DFT results

Task: estimate the DFT (r2SCAN) result for the Sn₁₂Au₃Pd₈Os(011) surface (space group #10).
Answer: E_vac − EF 4.46 eV

Q: What does DFT (r2SCAN) give for Al₂Ca₂Ge₂Te (space group #166)?
A: The volume per atom is 24.7 Å3/atom.

Task: estimate the hybrid DFT (HSE06) result for Ge₂WN₄ (space group #194).
Answer: calculated energy gap 1.52 eV

Q: What does hybrid DFT (HSE06) give for VNbO₅ (space group #62)?
A: The calculated energy gap is 3.78 eV.

Task: estimate the DFT (r2SCAN) result for the (001) surface of LaHg2Ga3 (space group Cmcm).
Answer: surface energy σ 0.55 J/m^2

Q: What does DFT (r2SCAN) give for GdGe₃₉AsTe₇Se₃₂ (space group #1)?
A: The volume per atom is 25.4 Å3/atom.

Q: What does hybrid DFT (HSE06) give for La₃CmW₆O₂₄ (space group #1)?
A: The calculated smallest direct band-gap energy Eg,dir is 5.24 eV.

Q: What does DFT (r2SCAN) give for ZrY₂O₅ (space group #62)?
A: The shear modulus G is 73 GPa and the Young's modulus is 188 GPa.

Task: estimate the r²SCAN+rVV10 result for HgNa₂Se₂ (space group #12).
Answer: shear modulus G 9 GPa and Young's modulus 23 GPa

Q: What does DFT (r2SCAN) give for Ir₂RuCsAs₃ (space group #5)?
A: The ρ is 7.59 g/cc, the energy above the convex hull of competing phases is 32 meV atom⁻¹, the atomisation energy per atom is 4.77 eV per atom and the D(EF) is 0.21 per eV per atom.

Q: What does r²SCAN+U give for Mn2Cr5SbO12 (space group P-1)?
A: The shear modulus G is 89 GPa and the Young's modulus is 231 GPa.

Q: What does r²SCAN+rVV10 give for BeRbCsSiTe₄ (space group #5)?
A: The volume per atom is 36.5 Å3/atom.